Computed values

Zr3Sn3N8 (zirconium tin nitride) [Imm2]; r2SCAN; CBM effective mass: 0.23 m0
CuAu-type LiBi; PBEsol; mean Fermi velocity ⟨vF⟩: 13.71 10⁵ m/s
WMoTe4 (tungsten molybdenum telluride) [P-3m1], (0001) biaxial strain, ε = +1.5%; rev-vdW-DF2 (remark: doubtful); CBM effective mass: 0.54 m0
Rb2CdHfS4 (rubidium cadmium hafnium sulfide) [P-6m2], at the lattice parameters of Rb2CdHfSe4; PBE (remark: doubtful: the average over energy may be far from the value at the Fermi level itself, and can even change the other way); density of electronic states g(E) within roughly 0.2 eV on either side of the Fermi level: 0.450 states/eV per atom